| compound | symmetry | system | functional | remark | calculated lowest direct bandgap [eV] |
|---|---|---|---|---|---|
| TiPtS2Se2 | P2/m | - | DFT-HSE06 | doubtful: the step to a band edge, which was taken from another method's bands, may not hold here | 0.837 |
| Al$_4$PAsSb$_2$ | P3m1 | in the unit cell of Ga$_4$PAsSb$_2$ | DFT-r2SCAN | - | 0.750 |